Crystal	Symmetry	System	Functional	Remark	Result
quartz (silicon dioxide)	No. 154	C at an interstitial site (C<sub>i</sub>), in its lowest form at each charge	DD-r²SCAN	not checked against measurements	lowest principal value of the elastic dipole (positive if it expands the crystal) (charge 0) 0.5 eV; middle principal value of the elastic dipole (positive if it expands the crystal) (charge 0) 4.5 eV; highest principal value of the elastic dipole (positive if it expands the crystal) (charge 0) 7.9 eV
3C-SiC	F-43m	Be on Si's site, in its lowest form at each charge	HSE06	the spin is unsure; not checked against measurements	lowest principal value of the elastic dipole (positive if it expands the crystal) (charge 0) -1.8 eV; middle principal value of the elastic dipole (positive if it expands the crystal) (charge 0) -0.8 eV; highest principal value of the elastic dipole (positive if it expands the crystal) (charge 0) 2.6 eV
MgO	Fm-3m	Tc on Mg's site, in its lowest form at each charge	HSE06	the supercell may bias an open shell's anisotropy; not checked against measurements	lowest principal value of the elastic dipole (positive if it expands the crystal) (charge +1, Fermi level at the valence band top) 1.9 eV; middle principal value of the elastic dipole (positive if it expands the crystal) (charge +1, Fermi level at the valence band top) 3.5 eV; highest principal value of the elastic dipole (positive if it expands the crystal) (charge +1, Fermi level at the valence band top) 3.5 eV
zinc(II) oxide (ZnO)	-	Cu dopant on a Zn site paired with H at an interstitial site (Cu<sub>Zn</sub>–H<sub>i</sub>), in its lowest form at each charge	r2SCAN	not checked against measurements	lowest principal value of the elastic dipole (positive if it expands the crystal) (charge 0) 3.5 eV; middle principal value of the elastic dipole (positive if it expands the crystal) (charge 0) 6.5 eV; highest principal value of the elastic dipole (positive if it expands the crystal) (charge 0) 7.5 eV
BN	F-43m	vacancy of N, in its lowest form at each charge	r2SCAN	not checked against measurements	lowest principal value of the elastic dipole (positive if it expands the crystal) (charge 0) -8.0 eV; middle principal value of the elastic dipole (positive if it expands the crystal) (charge 0) -8.0 eV; highest principal value of the elastic dipole (positive if it expands the crystal) (charge 0) 7.7 eV
theta-copper dialuminide	-	Pd dopant on a Cu site (Pd<sub>Cu</sub>)	RPBE	not checked against measurements	lowest principal value of the elastic dipole (positive if it expands the crystal) 2.3 eV; middle principal value of the elastic dipole (positive if it expands the crystal) 2.3 eV; highest principal value of the elastic dipole (positive if it expands the crystal) 3.5 eV
hexagonal lanthanum(III) oxide	-	Y dopant on a La site (Y<sub>La</sub>), in its lowest form at each charge	HSEsol	the supercell may bias an open shell's anisotropy; not checked against measurements	lowest principal value of the elastic dipole (positive if it expands the crystal) (charge +1, Fermi level at the valence band top) -6.4 eV; middle principal value of the elastic dipole (positive if it expands the crystal) (charge +1, Fermi level at the valence band top) -0.6 eV; highest principal value of the elastic dipole (positive if it expands the crystal) (charge +1, Fermi level at the valence band top) -0.4 eV
gallium(III) nitride (GaN)	-	Na dopant on a Ga site (Na<sub>Ga</sub>), in its lowest form at each charge	DD-r²SCAN	not checked against measurements	lowest principal value of the elastic dipole (positive if it expands the crystal) (charge -2, Fermi level at the valence band top) 9.9 eV; middle principal value of the elastic dipole (positive if it expands the crystal) (charge -2, Fermi level at the valence band top) 9.9 eV; highest principal value of the elastic dipole (positive if it expands the crystal) (charge -2, Fermi level at the valence band top) 12.9 eV
bixbyite indium sesquioxide	No. 206	Cu dopant on an In site (Cu<sub>In</sub>), in its lowest form at each charge	r2SCAN	the supercell may bias an open shell's anisotropy; not checked against measurements	lowest principal value of the elastic dipole (positive if it expands the crystal) (charge -1, Fermi level at the valence band top) -6.9 eV; middle principal value of the elastic dipole (positive if it expands the crystal) (charge -1, Fermi level at the valence band top) -2.9 eV; highest principal value of the elastic dipole (positive if it expands the crystal) (charge -1, Fermi level at the valence band top) -0.7 eV
alpha-aluminium oxide	-	H at an interstitial site (H<sub>i</sub>), in the lowest form on its migration path	PBEsol	not checked against measurements	lowest principal value of the elastic dipole (positive if it expands the crystal) (charge -1, Fermi level at the valence band top) -5.2 eV; middle principal value of the elastic dipole (positive if it expands the crystal) (charge -1, Fermi level at the valence band top) 15.4 eV; highest principal value of the elastic dipole (positive if it expands the crystal) (charge -1, Fermi level at the valence band top) 15.4 eV
hexagonal close-packed titanium	-	substitutional In impurity (In<sub>Ti</sub>)	r2SCAN	the same calculation in PBEsol missed its lab check	lowest principal value of the elastic dipole (positive if it expands the crystal) 1.7 eV; middle principal value of the elastic dipole (positive if it expands the crystal) 1.7 eV; highest principal value of the elastic dipole (positive if it expands the crystal) 4.7 eV
CuAu-I ordered InGaAs<sub>2</sub>	-	O at an interstitial site (O<sub>i</sub>), an ordered alloy, in the lowest form on its migration path	r2SCAN	a rival form or path lies close; not checked against measurements	lowest principal value of the elastic dipole (positive if it expands the crystal) (charge 0) 2.3 eV; middle principal value of the elastic dipole (positive if it expands the crystal) (charge 0) 2.4 eV; highest principal value of the elastic dipole (positive if it expands the crystal) (charge 0) 11.4 eV
MnP-type NiSi	Pnma	Pd on Ni's site next to a vacancy of Ni, in the lowest form on its migration path	PBEsol	a rival form or path lies close; not checked against measurements	lowest principal value of the elastic dipole (positive if it expands the crystal) -0.5 eV; middle principal value of the elastic dipole (positive if it expands the crystal) 1.3 eV; highest principal value of the elastic dipole (positive if it expands the crystal) 1.8 eV
ruthenium metal (Ru)	-	substitutional Hf impurity (Hf<sub>Ru</sub>)	PBEsol	this method missed its lab check	lowest principal value of the elastic dipole (positive if it expands the crystal) 11.7 eV; middle principal value of the elastic dipole (positive if it expands the crystal) 11.7 eV; highest principal value of the elastic dipole (positive if it expands the crystal) 16.0 eV
α-moly disilicide	-	S dopant on a Mo site (S<sub>Mo</sub>)	r2SCAN	not checked against measurements	lowest principal value of the elastic dipole (positive if it expands the crystal) 8.5 eV; middle principal value of the elastic dipole (positive if it expands the crystal) 8.5 eV; highest principal value of the elastic dipole (positive if it expands the crystal) 13.7 eV
anatase titania	-	Sn dopant on a Ti site (Sn<sub>Ti</sub>), in its lowest form at each charge	HSE06	not checked against measurements	lowest principal value of the elastic dipole (positive if it expands the crystal) (charge 0) 9.2 eV; middle principal value of the elastic dipole (positive if it expands the crystal) (charge 0) 9.3 eV; highest principal value of the elastic dipole (positive if it expands the crystal) (charge 0) 9.3 eV
diamond cubic Si	Fd-3m	vacancy of Si next to interstitial F, in its lowest form at each charge	DD-r²SCAN	the spin is unsure	lowest principal value of the elastic dipole (positive if it expands the crystal) (charge -1, Fermi level at the valence band top) -4.7 eV; middle principal value of the elastic dipole (positive if it expands the crystal) (charge -1, Fermi level at the valence band top) -2.7 eV; highest principal value of the elastic dipole (positive if it expands the crystal) (charge -1, Fermi level at the valence band top) 5.6 eV
hafnium dioxide (HfO<sub>2</sub>)	No. 29	Al dopant on a Hf site paired with a N dopant on an O site (Al<sub>Hf</sub>–N<sub>O</sub>), in its lowest form at each charge	DD-r²SCAN	the supercell may bias an open shell's anisotropy; not checked against measurements	lowest principal value of the elastic dipole (positive if it expands the crystal) (charge +3, Fermi level at the valence band top) -1.2 eV; middle principal value of the elastic dipole (positive if it expands the crystal) (charge +3, Fermi level at the valence band top) 1.9 eV; highest principal value of the elastic dipole (positive if it expands the crystal) (charge +3, Fermi level at the valence band top) 7.3 eV
beta-Ga2O3	C2/m	Cl on O's site next to Li on Ga's site, in its lowest form at each charge	r2SCAN	not checked against measurements	lowest principal value of the elastic dipole (positive if it expands the crystal) (charge -1, Fermi level at the valence band top) 7.8 eV; middle principal value of the elastic dipole (positive if it expands the crystal) (charge -1, Fermi level at the valence band top) 10.0 eV; highest principal value of the elastic dipole (positive if it expands the crystal) (charge -1, Fermi level at the valence band top) 10.4 eV
Si2N2O	Cmc21	vacancy of N next to interstitial H, in its lowest form at each charge	r2SCAN	not checked against measurements	lowest principal value of the elastic dipole (positive if it expands the crystal) (charge -2, Fermi level at the valence band top) -11.2 eV; middle principal value of the elastic dipole (positive if it expands the crystal) (charge -2, Fermi level at the valence band top) 11.0 eV; highest principal value of the elastic dipole (positive if it expands the crystal) (charge -2, Fermi level at the valence band top) 18.7 eV
cubic diamond (carbon)	-	substitutional O impurity (O<sub>C</sub>), in its lowest form at each charge	r2SCAN	-	lowest principal value of the elastic dipole (positive if it expands the crystal) (charge +1, Fermi level at the valence band top) 0.8 eV; middle principal value of the elastic dipole (positive if it expands the crystal) (charge +1, Fermi level at the valence band top) 0.8 eV; highest principal value of the elastic dipole (positive if it expands the crystal) (charge +1, Fermi level at the valence band top) 22.4 eV
monoclinic ZrO2	P21/c	C on O's site next to C on O's site, in its lowest form at each charge	HSE06	not checked against measurements	lowest principal value of the elastic dipole (positive if it expands the crystal) (charge 0) 2.3 eV; middle principal value of the elastic dipole (positive if it expands the crystal) (charge 0) 9.0 eV; highest principal value of the elastic dipole (positive if it expands the crystal) (charge 0) 20.7 eV
beta-trisilicon tetranitride	-	Bi dopant on a Si site (Bi<sub>Si</sub>), in its lowest form at each charge	HSE06	the supercell may bias an open shell's anisotropy; not checked against measurements	lowest principal value of the elastic dipole (positive if it expands the crystal) (charge -2, Fermi level at the valence band top) 9.9 eV; middle principal value of the elastic dipole (positive if it expands the crystal) (charge -2, Fermi level at the valence band top) 11.3 eV; highest principal value of the elastic dipole (positive if it expands the crystal) (charge -2, Fermi level at the valence band top) 33.7 eV
InGaZnO4	P2/m	Al on Zn's site, with its cations ordered, in its lowest form at each charge	DD-r²SCAN	not checked against measurements	lowest principal value of the elastic dipole (positive if it expands the crystal) (charge +1, Fermi level at the valence band top) -7.0 eV; middle principal value of the elastic dipole (positive if it expands the crystal) (charge +1, Fermi level at the valence band top) -6.2 eV; highest principal value of the elastic dipole (positive if it expands the crystal) (charge +1, Fermi level at the valence band top) 0.2 eV
tetragonal germanium oxide	-	N at an interstitial site (N<sub>i</sub>), in the lowest form on its migration path	PBEsol	not checked against measurements	lowest principal value of the elastic dipole (positive if it expands the crystal) (charge +1, Fermi level at the valence band top) 3.2 eV; middle principal value of the elastic dipole (positive if it expands the crystal) (charge +1, Fermi level at the valence band top) 19.4 eV; highest principal value of the elastic dipole (positive if it expands the crystal) (charge +1, Fermi level at the valence band top) 31.3 eV
aluminium arsenide (AlAs)	-	antisite Al on the As sublattice (Al<sub>As</sub>), in its lowest form at each charge	HSE06	not checked against measurements	lowest principal value of the elastic dipole (positive if it expands the crystal) (charge 0) 2.6 eV; middle principal value of the elastic dipole (positive if it expands the crystal) (charge 0) 3.6 eV; highest principal value of the elastic dipole (positive if it expands the crystal) (charge 0) 8.4 eV
aluminium (Al)	-	Mo–vacancy pair (Mo<sub>Al</sub>–V<sub>Al</sub>), in the lowest form on its migration path	PBEsol	this method missed its lab check	lowest principal value of the elastic dipole (positive if it expands the crystal) -6.2 eV; middle principal value of the elastic dipole (positive if it expands the crystal) -5.3 eV; highest principal value of the elastic dipole (positive if it expands the crystal) -5.3 eV
zinc-blende ZnS	-	sulfur divacancy (V<sub>S</sub>–V<sub>S</sub>), in its lowest form at each charge	r2SCAN	not checked against measurements	lowest principal value of the elastic dipole (positive if it expands the crystal) (charge +2, Fermi level at the valence band top) -2.6 eV; middle principal value of the elastic dipole (positive if it expands the crystal) (charge +2, Fermi level at the valence band top) 3.0 eV; highest principal value of the elastic dipole (positive if it expands the crystal) (charge +2, Fermi level at the valence band top) 5.5 eV
ε-cobalt monosilicide	-	Ru dopant on a Co site (Ru<sub>Co</sub>)	PBEsol	not checked against measurements	lowest principal value of the elastic dipole (positive if it expands the crystal) 8.3 eV; middle principal value of the elastic dipole (positive if it expands the crystal) 8.3 eV; highest principal value of the elastic dipole (positive if it expands the crystal) 8.6 eV
cubic Y2O3	Ia-3	vacancy of O, in its lowest form at each charge	r2SCAN	not checked against measurements	lowest principal value of the elastic dipole (positive if it expands the crystal) (charge +2, Fermi level at the valence band top) 0.8 eV; middle principal value of the elastic dipole (positive if it expands the crystal) (charge +2, Fermi level at the valence band top) 3.3 eV; highest principal value of the elastic dipole (positive if it expands the crystal) (charge +2, Fermi level at the valence band top) 5.0 eV
rhombohedral LaAlO3	R-3c	vacancy of La, in its lowest form at each charge	HSE06	rough, as the host's stress is far from linear; not checked against measurements	lowest principal value of the elastic dipole (positive if it expands the crystal) (charge -3, Fermi level at the valence band top) -1.7 eV; middle principal value of the elastic dipole (positive if it expands the crystal) (charge -3, Fermi level at the valence band top) -1.7 eV; highest principal value of the elastic dipole (positive if it expands the crystal) (charge -3, Fermi level at the valence band top) 4.1 eV
zircon-type hafnium orthosilicate	-	Hf monovacancy paired with H at an interstitial site (V<sub>Hf</sub>–H<sub>i</sub>), in its lowest form at each charge	HSE06	not checked against measurements	lowest principal value of the elastic dipole (positive if it expands the crystal) (charge -1, Fermi level at the valence band top) -0.5 eV; middle principal value of the elastic dipole (positive if it expands the crystal) (charge -1, Fermi level at the valence band top) 10.6 eV; highest principal value of the elastic dipole (positive if it expands the crystal) (charge -1, Fermi level at the valence band top) 14.9 eV